DFT results

Within r2SCAN ΔSCF on r2SCAN+rVV10 geometries, a surface Co atom (bonded to 9 Co, and to In of the adsorbate; level with the adsorbate-free surface's top heavy atom; one of 2 alike) beside reacted InCl3 (split into In (on Co) and 3 × Cl (on Co)) on bare Co(0001) (coverage 1.19 per nm²) (remark: its lab check passed, but had no case like this; its calibration, in a metal, may not carry over; other products may be lower; about the mean of a spin-split line) is found to have a binding energy of the Co 2p3/2 photoemission line (zero at the Fermi level, calibrated using one measured line) of 778.36 eV.